Ru2Ni5Ge2Si2 (P3m1) / WC / calculated electronic band gap: 0.00 eV
titanium molybdenum nitride (TiMoN2) (P-6), ε_[11-20] = -1%, uniaxial / MS2 / calculated electronic band gap: 0.00 eV
SiSSe, sheet, on the lattice of GeSSe / PBE / calculated electronic band gap: 0.91 eV
cobalt niobium sulfide (CoNbS4), two-dimensional crystal, +1% uniaxial strain along the shortest lattice vector / HSE06 (remark: doubtful: the step to a band edge, which was taken from another method's bands, may not hold here) / calculated electronic band gap: 1.15 eV